Crystal & Space group & System & Functional & Remark & Result \\
\hline
m-hafnium oxide & - & W_{Hf}–Sc_{Hf} & HSE06 hybrid DFT & - & Eb for EF at midgap (positive if bound) 0.51 eV; Eb for neutral defects (positive if bound) 3.23 eV \\
matlockite-type bismuth oxychloride & - & Oᵢ center, defect formation energy minimized over growth conditions & r2SCAN+rVV10 with HSE06 band edges & - & defect formation energy of the +2 charge state for EF at the valence band edge 1.68 eV; defect formation energy of the +1 charge state for EF at the valence band edge 1.70 eV; defect formation energy of the 0 charge state for EF at the valence band edge 2.39 eV; defect formation energy of the -1 charge state for EF at the valence band edge 5.25 eV; defect formation energy of the -2 charge state for EF at the valence band edge 7.60 eV \\
TeSe₂ & #166 & Al_{Te} center & HSE06 hybrid DFT & further charges may be stable & (0/1-) CTL above the VBM 0.00 eV; (0/1-) CTL below the CBM 0.41 eV \\
3C-silver & - & Sc at infinite dilution & r2SCAN meta-GGA & it replaces Ag & solution energy relative to the elemental solute -0.51 eV; enthalpy of solution at saturation 0.42 eV; solute misfit volume 3.4 Å³ per solute atom; maximum binding energy between the solute and a neighbouring vacancy -0.05 eV \\
BaAgScSe₃ & #11 & V_{Se} center, lattice site 2e (0.73, 0.25, 0.95), growth environment where the defect forms most readily & r2SCAN+rVV10 with HSE06 band edges & further charges may be stable & defect formation energy of the +2 charge state for EF at the valence band edge 1.42 eV; defect formation energy of the +1 charge state for EF at the valence band edge 1.79 eV; defect formation energy of the 0 charge state for EF at the valence band edge 1.94 eV \\
tetragonal strontium titanate & #140 & diffusion of interstitial sodium, 1+ charge state & HSE06 hybrid DFT & - & 3D migration barrier 0.92 eV \\
wolframite-type magnesium tungstate(010) surface & - & top layer 2 O, then Mg, from the bulk band edges & r2SCAN meta-GGA & - & ionization energy 7.3 eV \\
ordered Hf₀.₅Zr₀.₅O₂ & #7 & La_{Hf}–Al_{Zr}, ordered alloy phase & r2SCAN meta-GGA & the host may rearrange around Al_Zr–La_Hf(0) & metastable (0/1-) CTL above the VBM 0.83 eV \\
Ba4YMn3O12 & R-3m & (10-11) surface, ending in half a plane of Y over Ba & r2SCAN meta-GGA & - & vertical relaxation of surface yttrium (negative towards the centre of the slab) -0.15 Å \\
MgCdTe2 & Cm & Co on Mg's site, site 2a at 0.25 0 0.75 & r2SCAN+rVV10 with HSE06 band edges & - & PL band width W(300 K) for hole capture by the -1 state 0.24 eV \\
cubic scandium oxide & #206 & Hᵢ–V_{Sc} & HSE06 hybrid DFT & the host may rearrange around v_Sc–H_i(+1) & Eb for V_{Sc} (q = 0) + Hᵢ (q = +1) -> (V_{Sc}-Hᵢ) (q = +1) (positive if bound) 1.13 eV \\
V0.5Ga1.5O3 & R-3c & random alloy & r2SCAN+U & - & energy of mixing 13.9 meV/atom; solid-solution interaction parameter W 0.186 eV per shared site; spin magnetisation per atom 0.00 μB per atom; volumetric mass density 6.03 g cm⁻³; volume expansion relative to Vegard's rule 0.4 % \\
Ba₂ZrSnO₆ & #225 & pair of Sn_Zr and Zr_Sn antisite defects, charge: 0 & r2SCAN meta-GGA & - & close anti-site pair energy 0.36 eV \\
B4 zinc oxide & - & S_{O}–Ag_{Zn} & HSE06 hybrid DFT & - & Eb for Ag_{Zn} (q = 0) + S_{O} (q = 0) -> (Ag_{Zn}-S_{O}) (q = 0) (positive if bound) 0.61 eV; Eb for Ag_{Zn} (q = -1) + S_{O} (q = 0) -> (Ag_{Zn}-S_{O}) (q = -1) (positive if bound) 0.18 eV \\
ReFeP(100) surface & #62 & top layer P, then Fe & r2SCAN meta-GGA & - & direction-averaged surface stress (tensile positive) 2.3 N/m \\
NdAuIn & P-62m & (11-21) surface, ending in AuIn over Nd & r2SCAN meta-GGA & - & electron work function 4.0 eV \\
chalcopyrite beryllium silicon nitride & - & N_{Si} center & r2SCAN with HSE06 band edges & - & no-phonon line energy for hole trapping by the defect in charge state 0 2.91 eV; dFC (hole capture, initial charge state 0) 1.08 eV; mean phonon energy ħω for hole capture at q = 0 62 meV; S (Huang–Rhys, lower bound) for h⁺ capture at q = 0 17.6; classical barrier ΔEb for non-radiative hole capture in the 0 charge state 0.78 eV; peak emission energy Eem for hole capture at charge 0 (if radiative) 1.83 eV \\
AgCuCdSiS₄(001) surface & #82 & top layer Cu (out of AgCu), then 2 S, from the bulk band edges & r2SCAN meta-GGA & - & electron affinity χ 4.0 eV \\
NiSn(SO₄)₂(001) surface & #12 & top layer half a layer of Sn, then O, from the bulk band edges & r2SCAN+U & - & electron affinity χ 2.6 eV \\
RbGaCr2O8 & C2/m & interstitial H & HSE06 hybrid DFT & - & (1+/0) CTL above the VBM 1.86 eV; (1+/0) CTL below the CBM 1.91 eV; (0/1-) CTL above the VBM 3.11 eV; (0/1-) CTL below the CBM 0.65 eV \\
CuMgInTe₃ & #8 & Li_{Mg} center, defect formation energy minimized over growth conditions & r2SCAN+rVV10 with HSE06 band edges & - & midgap formation energy -0.08 eV \\
SmOs₂(101̄1) surface & #194 & top layer half a layer of Os, then SmOs & r2SCAN meta-GGA & - & surface energy 2.0 J/m² \\
rhombohedral GaMo₄S₈ & - & neutral V_{Ga} center, gallium-rich environment & r2SCAN meta-GGA & - & formation energy without structural relaxation 3.89 eV; change in total magnetization -3 μB \\
IGZO (InGaZnO₄) & #10 & Zn_{Ga}–Mg_{Zn}, ordered alloy phase & HSE06 hybrid DFT & - & (0/1-) CTL above the VBM 0.61 eV; (0/1-) CTL below the CBM 2.37 eV \\
stillwellite-type calcium borophosphate(101̄0) surface & - & top layer O (out of CaO), then O, P, Ca (out of CaO) and O & r2SCAN meta-GGA & - & energy separation of unfilled surface states below the conduction-band bottom 0.51 eV; direction-averaged surface stress (tensile positive) 2.0 N/m \\
Sr₃Al₂Ge₂ & #71 & dilute B_{Ge} center & r2SCAN meta-GGA & with a chemical potential of -1.37 eV for the replaced atom & solution energy relative to the elemental solute 1.11 eV \\
ruthenium dioxide (RuO₂) & #205 & (100)-oriented surface, top layer O, then Ru & r2SCAN meta-GGA & - & magnetic moment within the atomic spheres of the uppermost Ru atoms 0.68 μB \\
Ba₄B₂ON₄ & #64 & small hole polaron & r2SCAN meta-GGA & - & E_trap 0.25 eV; Et − Ev 0.82 eV; distortion energy E_dist 0.57 eV \\
Th3P4-type La₃Se₄(110) surface & - & top layer half a layer of Se, then La & r2SCAN+rVV10 & - & vertical relaxation of surface selenium (negative towards the centre of the slab) -0.04 Å \\
L12 FePd₃(110) surface & #221 & top layer half a layer of FePd, then 2 Pd & r2SCAN meta-GGA & - & surface energy 1.9 J/m² \\
stannite-type CFTSe(101) surface & - & top layer Sn, then Se, from the bulk band edges & HSE06 hybrid DFT & - & ionization energy 5.1 eV \\
neodymium hydroxysulfate (Nd(SO₄)(OH)) & #14 & F_{O} center, lattice site 4e (0.24, 0.59, 0.04), growth environment where the defect forms most readily & r2SCAN with HSE06 band edges & - & midgap formation energy 1.37 eV \\